Calculated properties

SiO₂ (amorphous, 4.1 surface F per nm²), surface F atom (bonded to Si, and to Hf of the adsorbate; 0.1 Å above the adsorbate-free surface's top heavy atom) beside intact adsorbed Hf(MeCp)2Me(OMe), at a coverage of 0.69/nm² by r2SCAN on r2SCAN+rVV10 geometries (remark: one small patch, and a learned potential made the glass; the surface is metastable, as it has a lower form; partly dissociated, with a bond stretched by over 18%) → atoms-in-molecules (AIM) charge on F in the ground state -0.82 e, Q_Bader of F (final state, incl. core-hole charge) -0.04 e
a free-standing (001) film of 10 cation layers cut from α-PbO2-type (Pbcn) SnO2, indexed on a 4.7 × 5.7 × 5.2 Å cell, bare by r2SCAN+rVV10 (remark: the same calculation in HSE06 missed its lab check; the k-mesh can miss a band edge) → ionization energy from the bulk VBM averaged over both surfaces 8.27 eV
amorphous ternary oxide containing gallium and zinc in a mole ratio of 1 to 2, O atom (bonded to 3 Zn; 3.54 Å from the defect) at an O vacancy holding one H (charge +1; as H on metal; the missing O was bonded to 1 Ga and 2 Zn; nearest metals Ga at 1.8 Å, Zn at 1.9 Å, Zn at 2.4 Å, Zn at 3.3 Å and Zn at 3.4 Å) by r²SCAN (remark: such values missed their lab check; a learned potential made the glass) → ¹⁷O quadrupolar coupling constant C_Q 4.54 MHz, asymmetry ηQ of the quadrupole coupling tensor 0.31
a single Al adatom on Cu(110) under 3% of biaxial compression by r2SCAN+rVV10 (remark: the adatom is metastable, as it's lower once it enters or rearranges the surface) → adatom–surface-atom exchange energy -0.004 eV
wurtzite AlN (P63mc), Ag on Al's site, charge -1, spin 1/2, about C3v symmetry, nucleus: Al with 4 N at 1.89 to 1.91 Å, 7.09 Å from the atom with the most spin by PBEsol on HSE06 geometries (remark: the isotropic part lacks core polarization) → a_iso(²⁷Al) 8.86 MHz, ²⁷Al anisotropic hyperfine constant b (A∥ = a + 2b) 1.26 MHz
tantalum disilicide (TaSi₂) (P6₂22), Ir diffusion via vacancies, replacing silicon, with a silicon-site vacancy as its partner by optB86b-vdW on r2SCAN geometries (remark: not checked against measurements; activation energies built on it missed their lab check) → migration energy along [001] 0.93 eV, upper bound on the migration barrier for three-dimensional diffusion 1.12 eV, energy of the highest solute–vacancy exchange transition state above the lowest-energy solute–vacancy pair 0.93 eV
CH₃CH₂I adsorbed on Rh(111) already carrying 5.0 I adatoms per square nanometre, supercell area of 1.01 nm² by rev-vdW-DF2 → Bader net charge Q_ads 0.14 e, ΔΦ (after minus before adsorption) -0.54 eV, highest-frequency harmonic mode of the adsorbate 3064 1/cm
interstitial C near the interface of HfO2/SiO2 on Si(001) (model 2), 0.1 Å into the amorphous SiO2 from interface 3, the second interface of SiO2 with HfO2, bonded to 2 O + 1 Si at charge +2, bonded to 1 Hf + 1 O + 1 Si at charge -1 by HSE06 (remark: one site in one model; shallow levels aren't counted; includes a wider rearrangement of the stack) → q(EF = E_VBM), Si 2 e, stable charge state at the Si CBM -1 e
hexagonal La₂O₃(0001), originally bare, with an adsorbed HBr density of 3.3 nm⁻², 1.20 nm² supercell by r2SCAN+rVV10 (remark: a rebuilt layer, which a real surface needn't reach) → total number of ruptured back bonds in the cell 15
gaseous HfEt(NMe2)3, name: tris(dimethylamido)(ethyl)hafnium by binary-encounter-Bethe (BEB) theory on G0W0 levels//ωB97X-D3(BJ) (remark: not checked against measurements) → total electron-impact ionization cross section Q_ion(70 eV) 38.2 Å², total electron-impact ionization cross section Q_ion(100 eV) 36.9 Å², total electron-impact ionization cross section Q_ion(200 eV) 29.0 Å², total electron-impact ionization cross section Q_ion(500 eV) 16.9 Å², total electron-impact ionization cross section Q_ion(1000 eV) 10.2 Å²
Si(111):Cl with one Cl per top Si, etch step Cl(g) → Cl (on the site's own Si), with the surface's Si-Si and Si-Si (the named bond) parted, and Si-Cl formed (the first reaction of Cl• near the Si-Si back bond of (*Si)2SiCl2; once the site has reacted with 1 Cl2), 1.15 nm² supercell by RPBE//r2SCAN+rVV10 (remark: not checked against measurements; an adsorbed atom starts beneath the surface; includes the strain of a crowded layer; its electronic state is in doubt; without the halogen atom's spin-orbit coupling) → reaction energy relative to the separated reactants -2.88 eV
tantalum mononitride (TaN) (P6̄m2), cleavage along the (101̄1) plane, WC structure, interlayer spacing of 1.59 Å at the cleavage plane before separation, one face Ta-terminated and the other N-terminated by r2SCAN+rVV10 on r2SCAN geometries (remark: not checked against measurements; r2SCAN probably overstates the clean faces' magnetism) → relaxed work of separation W_sep in the 1×1 surface cell (both surfaces combined) 7.24 J/m^2, rigid decohesion energy (sum over both surfaces, no relaxation) 7.65 J/m^2, σ_max of the rigid traction–separation curve (estimated at the r²SCAN peak position) 63.9 GPa
amorphous InGaZnO_x (In/Ga/Zn molar ratio 4/1/1), O atom (neighbours Ga at 1.89 Å (which has 4 O), Ga at 1.97 Å (4 O), Zn at 2.10 Å (4 O), In at 2.19 Å (5 O); 2.48 Å from the defect) at an O vacancy holding one H (charge -1; as H on metal; the missing O was bonded to 2 In, 1 Ga and 1 Zn; nearest metals Zn at 2.0 Å, In at 2.2 Å, In at 2.3 Å, Ga at 2.5 Å and Ga at 3.3 Å) by HSE06 ΔSCF on r2SCAN geometries (remark: not checked against measurements; a learned potential made the glass; it may ionize in a larger cell; metals trap two of the electrons, and in HSE06 such forms are almost never as stable as charge +1; without the cell's charged background, about 0.2 eV higher per unit of positive charge) → core-electron binding energy shift ΔCEBE of O 1s from the O mean in the defect-free film 1.06 eV
a free-standing (110) film of 12 cation layers cut from anatase (I41/amd) TiO2, with 3 H2O taken up on each face per 25 Å² cell by r2SCAN+rVV10 (remark: not checked against measurements; some molecules are loosely bound and turn easily; sensitive to the arrangement of H) → cation layer 1–2 spacing change vs. bulk (layer 1 on the higher-E_vac side) -1.3 %, cation layer 2–3 spacing change vs. bulk (layer 1 on the higher-E_vac side) 1.1 %, cation layer 3–4 spacing change vs. bulk (layer 1 on the higher-E_vac side) -0.5 %, cation layer 4–5 spacing change vs. bulk (layer 1 on the higher-E_vac side) 0.4 %, cation layer 5–6 spacing change vs. bulk (layer 1 on the higher-E_vac side) -0.6 %, cation layer 6–7 spacing change vs. bulk (layer 1 on the higher-E_vac side) 0.6 %
GeSe₂ in non-crystalline form, reaction Ge-Se + HCl → Ge-Cl + H-Se of one molecule with one Ge-Se bond, before reaction, molecule adjacent to a single bond of length 2.44 Å selected for low TS energy, target Ge bound to 2 Se, departing Se bound to 2 Ge with a bond angle of 94° by r2SCAN+rVV10 (remark: a learned potential made the glass) → atoms-in-molecules (AIM) charge on the Ge undergoing attack 0.71 e, net atomic charge of the leaving Se from Bader analysis -0.55 e, AIM charge on the chlorine atom from the reactant molecule -0.43 e, Bader effective charge of the H atom that undergoes transfer 0.32 e
gallium(III) nitride (GaN), Al on the Ga site complexed with Li on the Ga site, spin state with total moment 3 μB for defect charge +1 and 2 μB for defect charge 0 by DD-r2SCAN (remark: the same atoms are lower as another defect; the spin is unsure; such values missed their lab check) → energy of the effective phonon mode at charge +1, 1D configuration coordinate for the +1/0 transition 34 meV, E_rel (q = 0, from the q = +1 geometry) 0.64 eV, Huang–Rhys S of the final charge state 0 after a vertical transition at the geometry of charge state +1 14, energy of the effective phonon mode at charge 0, 1D configuration coordinate for the +1/0 transition 39 meV
amorphous In-Ga-Zn oxide (In:Ga:Zn = 1:4:1), O atom (neighbours Ga at 1.79 Å (which has 4 O), Ga at 1.95 Å (5 O), Zn at 1.97 Å (4 O)), defect-free, quenched sample 6, 1 eV broadening, energy scale calibrated to ZnO's measured peak by LAK with a full core hole on r2SCAN geometries (remark: not checked against measurements; a learned potential made the glass) → X-ray absorption cross-section σ at O K-edge peak 1 of 5 0.95 Mb, O K-edge absorption cross section at the 2nd of 5 peaks 0.89 Mb, O K-edge XANES intensity at the top of peak 3 of 5 (as a cross section) 0.70 Mb, O K-edge absorption cross section at the 4th of 5 peaks 0.69 Mb, O K-edge absorption cross section at the 5th of 5 peaks 0.64 Mb
gaseous HfH(vinyl)3, name: hydridotrivinylhafnium by binary-encounter-Bethe (BEB) theory on G0W0 levels//ωB97X-D3(BJ) (remark: not checked against measurements) → total electron-impact ionization cross section Q_ion(70 eV) 21.7 Å², total electron-impact ionization cross section Q_ion(100 eV) 20.7 Å², total electron-impact ionization cross section Q_ion(200 eV) 16.1 Å², total electron-impact ionization cross section Q_ion(500 eV) 9.27 Å², total electron-impact ionization cross section Q_ion(1000 eV) 5.58 Å²
am-In₂O₃, In atom (bonded to 5 O at 2.07 to 2.23 Å), no defects, quench #6 by HSE06 on r2SCAN geometries (remark: such values missed their lab check, which had only other elements; a learned potential made the glass; the sign means little, as η is near 1) → ¹¹⁵In nuclear quadrupole coupling constant (C_Q) 239 MHz
reaction TiCpCl3(g) + 7/2 SiH3N(CH3)2(g) → TiSi2(s) + 7/2 CH3NCH2(g) + 3/2 SiCl2(g) + 5/2 C2H2(g) + 7 H2(g) by ωB97M-V with measured sublimation enthalpies and rev-vdW-DF2's formation energy of the solid (remark: this method missed its lab check) → reaction enthalpy ΔH at T = 298 K 11.47 eV
4H-silicon carbide (P6₃mc), Cl on the C site complexed with Ti on the Si site, 4H polytype, charge 0, spin 1/2, on the quasi-cubic site of C and the quasi-cubic site of Si, about Cs symmetry, nucleus: C with 3 Si at 1.83 to 1.84 Å and 1 Ti at 2.03 Å, 2.03 Å from the atom with the most spin, mean of 2 alike by r2SCAN on HSE06 geometries (remark: the ground state is unsure) → atomic spin population (Voronoi partitioning) 0.027 electrons
freestanding (100)-oriented HfO₂ thin film 6 cation layers thick, cut from the ferroelectric orthorhombic Pca2_1 phase, polar axis [001], bare (1×2) slab, 2 Lu on Hf sites and 1 oxygen vacancy per 51 Å², dopants in the topmost cation layer by one-shot HSE06 on r2SCAN+rVV10 orbitals and geometries (remark: not checked against measurements; the doped film is only metastable; the k-mesh can miss a band edge; 4f levels left out) → ionization energy of the surface near the dopants 7.74 eV, ionization energy at the surface far from the dopants 8.45 eV, EA (surface nearest the dopants) 2.80 eV, electron affinity Eea of the film face away from the dopants 3.50 eV, calculated electronic band gap (counting any surface states) 4.95 eV
amorphous ternary oxide containing indium and zinc in a mole ratio of 5 to 1, O atom (neighbours In at 2.09 Å (which has 4 O), In at 2.13 Å (4 O), In at 2.26 Å (6 O), In at 2.34 Å (6 O); 2.61 Å from the defect) at an O vacancy (charge +2; the missing O was bonded to 3 In and 1 Zn; nearest metals Zn at 2.5 Å, In at 2.6 Å, In at 2.7 Å, In at 2.7 Å and In at 3.0 Å), spectral broadening 1 eV, measured ZnO peak used as the energy calibration standard by LAK with a full core hole on r2SCAN geometries (remark: not checked against measurements; a learned potential made the glass) → X-ray absorption cross-section σ at O K-edge peak 1 of 2 1.02 Mb, O K-edge absorption cross section at the 2nd of 2 peaks 0.75 Mb
indium(III) phosphide (InP), Cu on the In site by HSE06 (remark: this method missed its lab check on levels) → zero-phonon line for electron capture in charge state -1 0.74 eV, Franck–Condon relaxation energy on electron trapping by the -1 charge state 0.14 eV, ⟨ħω⟩ (e⁻ capture, initial q = -1) 25 meV, lower-bound Huang-Rhys factor for capture of an electron by the defect with charge -1 5.8, classical ΔEb for nonradiative electron capture at charge -1 0.61 eV, vertical emission energy for radiative electron capture by the -1 state 0.60 eV
monoclinic zirconium dioxide (P2₁/c), Nb on the Zr site complexed with Sr on the Zr site, lowest formation energy configuration for each q by HSE06 (remark: the supercell may bias an open shell's anisotropy; not checked against measurements) → P_min (q = -2, EF at VBM), lowest principal value of the elastic dipole tensor Pij (P > 0 for expansion) 5.9 eV, intermediate principal value of the elastic dipole tensor (positive = expansive) for charge state -2, Fermi level at the VBM 14.2 eV, P_max(q = -2, EF = E_VBM), largest eigenvalue of the elastic dipole tensor (positive = expansion) 21.2 eV
tetragonal (P42/nmc) ZrO2 with Y on 3.12% of the cation sites and V on 3.12% of the cation sites, stress-free, one quasi-random Zr30YVO64 cell by PBEsol (remark: the same calculation in r2SCAN+rVV10 missed its lab check) → ΔE vs. Pca2_1 -4.3 meV per formula unit
β-Si3N4 (P63/m), C on Si's site next to Hf on Si's site, net spin 1 μB at charge -1 and 0 μB at charge -2 by HSE06 (remark: it has rearranged away from the named sites; one vibration describes it poorly; such values missed their lab check) → Huang–Rhys S of the final charge state -1 after a vertical transition at the geometry of charge state -2 40, energy of the effective phonon mode at charge -1, 1D configuration coordinate for the -1/-2 transition 74 meV, Huang–Rhys S of the final charge state -2 after a vertical transition at the geometry of charge state -1 29, energy of the effective phonon mode at charge -2, 1D configuration coordinate for the -1/-2 transition 54 meV
reaction of the HF₂⁻ anion with GeH₂(SiH₃)–SiH₃ (model compound for SiGe) that cleaves the Ge–Si linkage in water, extra explicit H2O: 6, etchant: 1 mol/L, pathway: direct, no adduct by LC-ωPBE-D3(BJ)/SMD//B3LYP-D4 (remark: this method missed its lab check) → G_rel of the reactant complex (RC) at 25 °C, with the infinitely separated reactants set to zero 27.0 kJ mol⁻¹, Gibbs energy of the transition state relative to the separated reactants (Si-F forms, Ge-F forms, Ge-Si breaks and H transfer, 25 °C) 171.1 kJ/mol, Gibbs free energy of the product complex relative to the separated reactants at 25 °C 28.8 kJ mol⁻¹
TaCl₄⁻ formation by DEA to gaseous TaCl₄(Me-amd), with Me-amd as the neutral co-fragment, Me-amd: N,N'-dimethylacetamidinato by PBE0-D3(BJ)//ωB97X-D3(BJ) (remark: not checked against measurements; a ground state's spin is unsure) → 0 K thermochemical limit for the reaction 2.20 eV
ordered Mg₀.₅Zn₀.₅Se (P4̄m2), Ni on the Mg site, ordered phase of the alloy by HSE06 (remark: this method missed its lab check) → lowest stable net charge -1 e
an extra Sb atom in amorphous Zr41Si11N48, relaxed from the largest voids, mean over sites by PBEsol on r2SCAN geometries (remark: the same calculation in r2SCAN missed its lab check; a learned potential made the glass; single hops understate the barrier to diffusion) → lowest hopping barrier (single jump) 1.32 eV, solution energy at the saddle point of the lowest-barrier hop, relative to bulk Sb 1.81 eV
amorphous ternary oxide containing indium and gallium in a mole ratio of 2 to 1, In atom (bonded to 6 O at 2.11 to 2.36 Å), no defects, quench #7 by r²SCAN (remark: such values missed their lab check, which had only other elements; a learned potential made the glass) → ¹¹⁵In nuclear quadrupole coupling constant (C_Q) 234 MHz, asymmetry ηQ of the quadrupole coupling tensor 0.38